{"compound": "Ta4GeP3", "space_group": "C2, monoclinic", "method": "DFT-LDA", "remark": "doubtful: it includes the strain energy of another functional's geometry", "ΔE_mix vs. I41md TaGe and I41md TaP [meV atom⁻¹]": 12.12}
{"compound": "Ta4Ge3P", "space_group": "C2, monoclinic", "method": "r²SCAN", "remark": "doubtful: the cell and its end members may not have kept one structure", "ΔE_mix vs. I41md TaGe and I41md TaP [meV atom⁻¹]": 3.587}
{"compound": "Ta2GeP", "space_group": "Pc, monoclinic", "method": "DFT-LDA", "remark": "doubtful: it includes the strain energy of another functional's geometry", "ΔE_mix vs. I41md TaGe and I41md TaP [meV atom⁻¹]": 15.52}